Computed values

r²SCAN+SOC predicts that carbon incorporated on the nitrogen sublattice in V3Ga2N in P4132 (1 in 4) has a substitution energy E_sub of 1.20 eV.